Calculated properties

According to GGA-PBEsol, LaScCu2 (space group P4/mmm) (on the lattice of LaScZn2) has a min. optical phonon freq. at Γ (imag. as negative) of 61.65 cm^-1.
At the GGA-PBEsol level, monoclinic CuW₂Ta₂ (space group No. 12) (lattice parameters set to Ta₂W₂Mo values) shows a min. optical phonon freq. at Γ (imag. as negative) of 64.11 cm^-1.
At the SevenNet-l3i5 (machine-learned potential) level, cubic CuMoNbTi (space group No. 216) shows a min. optical phonon freq. at Γ (imag. as negative) of 126.6 cm^-1.
At the PET-OMat-S (machine-learned potential) level, Ta2Pd (space group I4/mcm) shows a min. optical phonon freq. at Γ (imag. as negative) of 70.38 cm^-1.
At the GGA-PBEsol level, rhombohedral CrMo₂VO₆ (space group No. 146) shows a min. optical phonon freq. at Γ (imag. as negative) of 217.8 cm^-1.
According to DFT-LDA, orthorhombic Bi₂Sc₃S (space group No. 71) has a min. optical phonon freq. at Γ (imag. as negative) of 50.28 cm^-1.
At the GGA-PBEsol level, WRh2 (space group Cmcm) shows a min. optical phonon freq. at Γ (imag. as negative) of 95.31 cm^-1.
According to r²SCAN, orthorhombic CrC (space group No. 63) has a min. optical phonon freq. at Γ (imag. as negative) of 169.7 cm^-1.